[optB88-vdW//rev-vdW-DF2] Ru(acac)2(CO)2 adsorbed on Ru(0001) precovered with 23.9 B per nm², 1.59 nm² cell, acac: acetylacetonate (remark: the same calculation in rev-vdW-DF2 missed its lab check on clean surfaces; the surface itself rearranges; the search may have missed a lower arrangement of the layer): adsorption energy (negative if bound) = -2.10 eV, change in adsorption energy from the clean surface (positive if weaker) = 0.66 eV
[optB88-vdW//rev-vdW-DF2] N2 on Rh(111) + 2.5 Me-amd/nm² precoverage, 1.57 nm² cell, Me-amd: N,N'-dimethylacetamidinate (remark: the same calculation in rev-vdW-DF2 missed its lab check on clean surfaces): adsorption energy (negative if bound) = -0.73 eV